Calculated properties

Task: estimate the DFT-r2SCAN result for Hf3Zn3Al (Imm2, No. 44).
Answer: average Bader volume of Hf 17.1 Å3, average Bader volume of Zn 19.2 Å3 and average Bader volume of Al 14.6 Å3

Task: estimate the DFT-r2SCAN result for Y2Pd4GaSn3 (P-4m2, No. 115).
Answer: average Bader volume of Y 17.3 Å3, average Bader volume of Pd 22.4 Å3, average Bader volume of Ga 17.0 Å3 and average Bader volume of Sn 22.1 Å3

Task: estimate the r²SCAN+U result for Ca2MnV2O8·2H2O (P-1).
Answer: average Bader volume of Ca 11.9 Å3, average Bader volume of Mn 9.9 Å3, average Bader volume of V 7.4 Å3, average Bader volume of O 15.2 Å3 and average Bader volume of H 1.6 Å3

Q: What does DFT-r2SCAN give for PrAu3Al7 (R-3c)?
A: The average Bader volume of Pr is 19.9 Å3, the average Bader volume of Au is 35.4 Å3 and the average Bader volume of Al is 10.8 Å3.

Task: estimate the DFT-r2SCAN result for CrNi2Cu (P4/mmm, No. 123).
Answer: average Bader volume of Cr 10.2 Å3, average Bader volume of Ni 11.8 Å3 and average Bader volume of Cu 11.0 Å3

Task: estimate the DFT-r2SCAN result for Y4MgAu5 (P4/mmm).
Answer: average Bader volume of Y 15.4 Å3, average Bader volume of Mg 6.5 Å3 and average Bader volume of Au 30.5 Å3

Task: estimate the DFT-r2SCAN result for Na3Sc2InS6 (C2/m).
Answer: average Bader volume of Na 9.1 Å3, average Bader volume of Sc 10.2 Å3, average Bader volume of In 14.9 Å3 and average Bader volume of S 30.5 Å3

Q: What does DFT-r2SCAN give for Ni2Se3 (R-3c, No. 167)?
A: The average Bader volume of Ni is 10.8 Å3 and the average Bader volume of Se is 21.7 Å3.

Task: estimate the DFT-r2SCAN result for YAgW2O8 (C2/m, No. 12).
Answer: average Bader volume of Ag 18.8 Å3, average Bader volume of Y 12.0 Å3, average Bader volume of W 9.0 Å3 and average Bader volume of O 12.9 Å3

Q: What does DFT-r2SCAN give for Tm3Ni6Ga2 (Im-3m, No. 229)?
A: The average Bader volume of Tm is 16.9 Å3, the average Bader volume of Ni is 13.8 Å3 and the average Bader volume of Ga is 16.6 Å3.

Q: What does DFT-r2SCAN give for RaMg2RuH8 (P42/mmc, No. 131)?
A: The average Bader volume of Ra is 28.6 Å3, the average Bader volume of Mg is 6.0 Å3, the average Bader volume of Ru is 18.3 Å3 and the average Bader volume of H is 9.8 Å3.

Q: What does DFT-r2SCAN give for Cu2HfTe2S (C2/m, No. 12)?
A: The average Bader volume of Cu is 14.4 Å3, the average Bader volume of Hf is 14.2 Å3, the average Bader volume of Te is 36.3 Å3 and the average Bader volume of S is 26.9 Å3.

Q: What does r²SCAN+U give for Na2NpBr6 (P42/mnm, No. 136)?
A: The average Bader volume of Na is 9.9 Å3, the average Bader volume of Np is 19.6 Å3 and the average Bader volume of Br is 43.2 Å3.

Task: estimate the DFT-r2SCAN result for SrPt2O4 (I41/a, No. 88).
Answer: average Bader volume of Sr 15.8 Å3, average Bader volume of Pt 15.4 Å3 and average Bader volume of O 11.7 Å3

Q: What does DFT-r2SCAN give for Sc5Pd6Ag (Immm, No. 71)?
A: The average Bader volume of Sc is 10.6 Å3, the average Bader volume of Pd is 22.9 Å3 and the average Bader volume of Ag is 19.2 Å3.

Q: What does DFT-r2SCAN give for Zn2Ga2Sn (I4/mmm, No. 139)?
A: The average Bader volume of Zn is 16.1 Å3, the average Bader volume of Ga is 18.5 Å3 and the average Bader volume of Sn is 25.2 Å3.

Q: What does DFT-r2SCAN give for Sc2(CN2)3 (R-3c)?
A: The average Bader volume of Sc is 9.0 Å3, the average Bader volume of C is 6.5 Å3 and the average Bader volume of N is 18.0 Å3.

Task: estimate the DFT-r2SCAN result for TaMn2 Laves phase.
Answer: average Bader volume of Ta 16.4 Å3 and average Bader volume of Mn 13.2 Å3

Task: estimate the r²SCAN+U result for Sr2CoReO6 (R-3, No. 148).
Answer: average Bader volume of Sr 15.7 Å3, average Bader volume of Co 8.6 Å3, average Bader volume of Re 9.1 Å3 and average Bader volume of O 12.4 Å3

Task: estimate the DFT-r2SCAN result for TiWCo6 (Cmmm, No. 65).
Answer: average Bader volume of Ti 8.7 Å3, average Bader volume of W 13.3 Å3 and average Bader volume of Co 11.5 Å3

Q: What does DFT-r2SCAN give for ordered Ta0.5Nb0.5 (Pm-3m, No. 221)?
A: The average Bader volume of Ta is 18.9 Å3 and the average Bader volume of Nb is 17.2 Å3.

Task: estimate the r²SCAN+rVV10 result for YSn2Te4 (Cmcm, No. 63).
Answer: average Bader volume of Y 17.6 Å3, average Bader volume of Sn 23.6 Å3 and average Bader volume of Te 39.7 Å3

Task: estimate the DFT-r2SCAN result for Y2Fe4RhB4 (Fmmm, No. 69).
Answer: average Bader volume of Y 14.2 Å3, average Bader volume of Fe 11.8 Å3, average Bader volume of Rh 18.1 Å3 and average Bader volume of B 10.0 Å3

Task: estimate the DFT-r2SCAN result for Ag2GeS3 (Cc, No. 9).
Answer: average Bader volume of Ag 21.8 Å3, average Bader volume of Ge 13.5 Å3 and average Bader volume of S 25.4 Å3

Q: What does r²SCAN+rVV10 give for Rb2ZrTiS5 (Cmc21)?
A: The average Bader volume of Rb is 26.9 Å3, the average Bader volume of Zr is 13.3 Å3, the average Bader volume of Ti is 10.3 Å3 and the average Bader volume of S is 34.2 Å3.

Task: estimate the r²SCAN+rVV10 result for Na4Y3InSe8 (R-3m, No. 166).
Answer: average Bader volume of Na 9.5 Å3, average Bader volume of Y 15.0 Å3, average Bader volume of In 17.0 Å3 and average Bader volume of Se 37.2 Å3

Task: estimate the DFT-r2SCAN result for Zr10Ir3Pt3 (P-62m, No. 189).
Answer: average Bader volume of Zr 15.2 Å3, average Bader volume of Ir 27.2 Å3 and average Bader volume of Pt 26.6 Å3

Task: estimate the DFT-r2SCAN result for Ba3CoN3 (P63/m, No. 176).
Answer: average Bader volume of Ba 29.9 Å3, average Bader volume of Co 14.7 Å3 and average Bader volume of N 18.4 Å3

Task: estimate the r²SCAN+U+rVV10 result for C6H14Cr3N2O10 (P-1).
Answer: average Bader volume of N 8.7 Å3, average Bader volume of H 4.7 Å3, average Bader volume of Cr 7.3 Å3, average Bader volume of C 7.6 Å3 and average Bader volume of O 16.9 Å3

Q: What does DFT-r2SCAN give for Sc4Ir5Ga (P4/mmm, No. 123)?
A: The average Bader volume of Sc is 9.3 Å3, the average Bader volume of Ir is 22.4 Å3 and the average Bader volume of Ga is 10.9 Å3.

Task: estimate the DFT-r2SCAN result for K2CdSiO4 (Pca21).
Answer: average Bader volume of K 19.0 Å3, average Bader volume of Cd 17.3 Å3, average Bader volume of Si 2.9 Å3 and average Bader volume of O 17.0 Å3

Q: What does DFT-r2SCAN give for CaIn4 (Imma, No. 74)?
A: The average Bader volume of Ca is 15.1 Å3 and the average Bader volume of In is 28.8 Å3.